{"compound": "ScMg2Rh3", "space_group": "P-3m1", "method": "DFT (r2SCAN)", "bulk modulus [GPa]": 136}
{"compound": "orthorhombic Ba7Pd2Ag2", "space_group": "No. 44", "method": "DFT (r2SCAN)", "5d-projected local density of states at the Fermi level per eV per barium atom": 0.87, "4d-projected local density of states at the Fermi level per eV per palladium atom": 0.086, "4d-projected local density of states at the Fermi level per eV per silver atom": 0.028}